Computed values

[DFT-r2SCAN] amorphous 2:2:1 indium-gallium-zinc oxide, Zn atom (neighbours O at 1.88, 1.94, 2.01 and 2.03 Å; nearest metal In at 2.92 Å; 2.66 Å from the defect) at interstitial H (charge +1; as a hydroxyl; nearest metals Ga at 2.3 Å, Ga at 2.4 Å, Ga at 2.6 Å, Zn at 2.7 Å and In at 2.7 Å) (remark: not checked against measurements; a learned potential made the glass; without the cell's charged background, about 0.2 eV higher per unit of positive charge; with the core hole its sign may differ): initial-state Zn 1s binding-energy shift (relative to its element's mean in the defect-free film) = -0.20 eV, initial-state Zn 1s binding-energy shift (relative to the same atom without the defect) = 0.26 eV
[DFT-r2SCAN] amorphous 3:1:1 indium-gallium-zinc oxide, O atom (neighbours Ga at 1.84 Å (which has 5 O), Zn at 1.97 Å (5 O), In at 2.17 Å (6 O), In at 2.20 Å (4 O); 3.68 Å from the defect) at an O vacancy holding one H (charge -1; as H on metal; the missing O was bonded to 3 In; nearest metals In at 1.8 Å, In at 1.9 Å, In at 2.1 Å, Ga at 3.5 Å and In at 3.7 Å) (remark: such values missed their lab check; a learned potential made the glass; it may ionize in a larger cell; metals trap two of the electrons, and in HSE06 such forms are almost never as stable as charge +1): quadrupole coupling C_Q of ¹⁷O = -1.90 MHz, field-gradient asymmetry η = 0.70
[harmonic transition-state theory on RPBE//rev-vdW-DF2] hydrogen transfer to the surface (SiH2Cl2* → SiHCl2* + H*) on Si-terminated CoSi2(111) with an initial Si adatom density of 16.1 nm⁻², slab cell with a surface area of 1.12 nm²: log10 of the backward rate constant in s⁻¹ (300 °C, per site at unit coverages) = 1.3, log10 of the reaction probability per collision from the gas (300 °C) = -11.2
[ωB97M-V/SMD//B3LYP-D4 with no outer waters] [Cu(C2O4)2]3− in water, distorted T-shaped, singlet, ligand bound by 3 carboxyl O; ligand, in any protonation state: oxalate: lowest Wiberg bond order from Cu to the ligand's carboxyl O = 0.06, highest Wiberg bond order from Cu to the ligand's carboxyl O = 0.23
[PBEsol + Kubo-Greenwood] titanium (Ti) (space group P63/mmc), phosphorus atoms randomly occupying titanium lattice sites, c = 12.0/100 per lattice site, no phonons, direction-averaged (remark: not checked against measurements; the lattice partly rebuilt itself on relaxing; a cell changed shape, which a film might not allow): residual resistivity = 163 μΩ cm, residual resistivity per defect concentration = 14 μΩ cm per % of sites
[transition-state theory on ωB97M-V//PBE0-D3(BJ)] gas-phase reaction Te(OtBu)2 → Te(OH)(OtBu) + Me2C=CH2 (remark: not checked against measurements): log10 of the high-pressure rate constant in s⁻¹ (200 °C) = -10.8, log10 of the high-pressure rate constant in s⁻¹ (300 °C) = -6.4, log10 of the high-pressure rate constant in s⁻¹ (400 °C) = -3.4
[B2GP-PLYP-D3(BJ)//ωB97X-D3(BJ)] dissociative electron capture by gaseous SnH3(OH) to give SnH2(OH) + H⁻ (remark: not checked against measurements): thermochemical threshold energy at 0 K = 2.56 eV
[r2SCAN-D4/SMD//B3LYP-D4] aqueous cleavage of the Si-O bond of SiF2-O in the ring SiF2O(SiH2O)3 (a cluster model of SiO2) by F⁻, 3 additional explicit water molecules, 1 M etchant, associative mechanism (remark: this method missed its lab check; in ωB97M-V/SMD it lies below a neighboring minimum, so is no barrier from that side): Gibbs energy of the first transition state relative to the separated reactants (Si-F forms, 25 °C) = 12.4 kJ/mol
[ωB97X-D3(BJ)] reactant-complex minimum along the gas-phase reaction coordinate for MoO2Br2 + HOSiH2OSiH2OH → MoO(OSiH2OSiH2OH)(OH)Br2, singlet; path: proton relay through the neighboring OH; second reactant: a molecular model of a pair of neighbouring silanols; surface modeled: silica: H-O distance (bond that the reaction breaks) = 0.97 Å, Mo-O distance (bond that the reaction forms) = 2.43 Å, Mo-O Mayer bond order (bond that the reaction forms) = 0.22, H-O distance (shorter bond that the reaction forms) = 3.27 Å, H-O Mayer bond order (shorter bond that the reaction forms) = 0.00, H-O distance (longer bond that the reaction forms) = 3.33 Å
[CCSD(T)//ωB97X-D3(BJ)] gas-phase dissociative electron attachment e⁻ + BCl3(NHMe2) → BCl2(NHMe2)⁻ (as loosely held pieces) + Cl (remark: not checked against measurements): thermochemical threshold energy at 0 K = 4.63 eV
[PBEsol ΔSCF on r2SCAN+rVV10 geometries] MgO(100) (clean surface), C atom (in C5H7O2; bonded to H and 2 C) of reacted acetylacetone (enol) (split into C5H7O2 (on Mg) and H (on O)), adsorbed at a surface density of 0.71 × 10¹⁴ per cm² (remark: not checked against measurements; other products may be lower): core-level C 1s binding-energy shift (relative to C bonded to H and 2 C in gaseous Hacac) = -1.77 eV
[optB88-vdW//rev-vdW-DF2] surface reaction CH3C(O)CC(CH3)O* + O* ⟶ CH3C(O)CC(CH2)O* + OH* on the Mo(110) slab (remark: the same calculation in rev-vdW-DF2 missed its lab check): activation barrier from the separately adsorbed reactants = 1.43 eV
[r2SCAN ΔSCF on r2SCAN+rVV10 geometries] RuAl(110) (clean surface), Si atom (bonded to 3 H and N) of intact adsorbed SiH3(NEt2), adsorbed at a surface density of 1.00 × 10¹⁴ per cm² (remark: its lab check passed, but had no case like this; at best metastable, as a reacted form is lower; the hole is probably overscreened in this small cell; a charge-transfer final state, so the main line may lie higher): core-level Si 2p3/2 binding energy (from the Fermi level, calibrated to one measured line) = 101.32 eV
[DFT (LDA)] Y/V-substituted TiO2 with the α-PbO2 crystal structure (1 Ti-site Y and 1 Ti-site V per 8 f.u.), stress-free, lowest-energy arrangement identified (remark: the same calculation in r2SCAN+rVV10 missed its lab check; functionals give different forms of the rutile cell; the α-PbO2-type cell is partly reconstructed; these methods wrongly put other TiO2 phases below rutile; the α-PbO2-type cell's phonons weren't tested): energy relative to the rutile phase = -83.6 meV per formula unit
[HSE06 on r2SCAN geometries] amorphous InGaZnO4 of low density (5.53 g/cm³), Zn atom (bonded to 3 O; to 4 O without the defect; 2.13 Å from the defect) at an O vacancy (charge +2; the missing O was bonded to 2 Ga and 3 Zn; nearest metals Zn at 2.1 Å, Ga at 2.2 Å, Zn at 2.4 Å, Zn at 2.4 Å and Ga at 2.8 Å) (remark: such values missed their lab check; a learned potential made the glass; includes a lasting rearrangement of the glass): quadrupole coupling C_Q of ⁶⁷Zn = 49.0 MHz
[DFT-r2SCAN] nickel monosilicide (NiSi) (space group Pnma), one B atom captured by the Ni monovacancy, B with 4 Si and 1 Ni neighbors, incl. vacancy formation, μ_B from B2H6 with H2 released, μ_Ni from pure Ni (remark: not checked against measurements): solution energy (without zero-point energy) = 3.17 eV, solution energy (with zero-point energy) = 2.82 eV